zincblende SiGe, niobium incorporated on the silicon sublattice (Nb_{Si}), an ordered alloy, charge 0, spin 1/2, about D2d symmetry, nucleus: Si with 4 Ge at 2.39 to 2.40 Å, 3.97 Å from the atom with the most spin, mean of 8 alike | HSE (remark: the isotropic part lacks core polarization) | ²⁹Si principal hyperfine coupling constant (smallest in magnitude): -24.1 MHz | ²⁹Si A-tensor principal component of second-largest magnitude: -24.2 MHz | ²⁹Si principal hyperfine coupling constant of largest magnitude: -27.5 MHz
4H-SiC (space group P63mc, No. 186), silicon-on-carbon antisite adjacent to vanadium incorporated on the silicon sublattice, 4H polytype, charge 0, spin 1/2, on the quasi-cubic site of C and the quasi-cubic site of Si, about C1 symmetry, nucleus: Si with 3 Si at 2.18 to 2.19 Å and 1 V at 2.28 Å, part of the defect, 2.28 Å from the atom with the most spin | HSE (remark: the isotropic part lacks core polarization) | ²⁹Si principal hyperfine coupling constant (smallest in magnitude): 47.1 MHz | ²⁹Si A-tensor principal component of second-largest magnitude: 47.7 MHz | ²⁹Si principal hyperfine coupling constant of largest magnitude: 50.6 MHz
zircon-type HfSiO4, lanthanum–lanthanum defect pair (La_{Hf}–La_{Hf}), charge 0, spin 1, about C1 symmetry, nucleus: Si with 4 O at 1.59 to 1.65 Å, 1.65 Å from the atom with the most spin | HSE (remark: the defect's images may have set the spin's place; the isotropic part lacks core polarization) | ²⁹Si principal hyperfine coupling constant (smallest in magnitude): 11.7 MHz | ²⁹Si A-tensor principal component of second-largest magnitude: 12.9 MHz | ²⁹Si principal hyperfine coupling constant of largest magnitude: 13.3 MHz
diamond cubic Si (space group Fd-3m), Ga on Si's site next to interstitial Cr, charge 0, spin 5/2, about C3v symmetry, nucleus: Si with 4 Si at 2.32 to 2.35 Å, 4.82 Å from the atom with the most spin, mean of 3 alike | HSE (remark: the isotropic part lacks core polarization) | ²⁹Si principal hyperfine coupling constant (smallest in magnitude): -5.00 MHz | ²⁹Si A-tensor principal component of second-largest magnitude: -5.00 MHz | ²⁹Si principal hyperfine coupling constant of largest magnitude: -5.96 MHz
Si2N2O (space group Cmc21), Sc on Si's site, charge +1, spin 1, about C1 symmetry, nucleus: Si with 1 O at 1.59 Å and 3 N at 1.70 to 1.73 Å, 4.38 Å from the atom with the most spin | HSE (remark: the isotropic part lacks core polarization) | ²⁹Si principal hyperfine coupling constant (smallest in magnitude): 12.8 MHz | ²⁹Si A-tensor principal component of second-largest magnitude: 13.2 MHz | ²⁹Si principal hyperfine coupling constant of largest magnitude: 13.5 MHz
beta-Si3N4 (space group P63/m), Pd on Si's site, charge -2, spin 1, about Cs symmetry, nucleus: Si with 4 N at 1.66 to 1.75 Å, 3.19 Å from the atom with the most spin, mean of 2 alike | HSE (remark: the isotropic part lacks core polarization) | ²⁹Si principal hyperfine coupling constant (smallest in magnitude): 2.93 MHz | ²⁹Si A-tensor principal component of second-largest magnitude: 4.54 MHz | ²⁹Si principal hyperfine coupling constant of largest magnitude: 5.29 MHz